First-principles data

Within DD-PBE0 on HSE06 geometries, a chromium atom occupying a boron lattice site (Cr_B) in cubic BN (charge -1, spin 2, about Cs symmetry, nucleus: Cr with 4 N at 1.84 to 1.87 Å, part of the defect and with the most spin) (remark: transition-metal guests' couplings missed their lab check; the orbital term is left out, and may be large) is found to have a ⁵³Cr isotropic hyperfine parameter a of 15.8 MHz and a ⁵³Cr dipolar hyperfine coupling A_dip (A∥ = A_iso + 2A_dip) of 6.68 MHz.

Within HSE06, a chromium atom occupying a gallium lattice site (Cr_Ga) in ZB GaAs (charge -1, spin 2, about Cs symmetry, nucleus: Cr with 4 As at 2.48 to 2.51 Å, part of the defect and with the most spin) (remark: transition-metal guests' couplings missed their lab check; the orbital term is left out, and may be large) is found to have a ⁵³Cr isotropic hyperfine parameter a of 14.0 MHz and a ⁵³Cr dipolar hyperfine coupling A_dip (A∥ = A_iso + 2A_dip) of -3.89 MHz.

A chromium atom occupying a germanium lattice site (Cr_Ge) in rutile GeO2 (charge +1, spin 1/2, about D2h symmetry, nucleus: Cr with 6 O at 1.84 to 1.88 Å, part of the defect and with the most spin) was studied in PBEsol on HSE06 geometries (remark: transition-metal guests' couplings missed their lab check; the orbital term is left out, and may be large), where its ⁵³Cr isotropic hyperfine parameter a equals 26.7 MHz and its ⁵³Cr dipolar hyperfine coupling A_dip (A∥ = A_iso + 2A_dip) equals 24.1 MHz.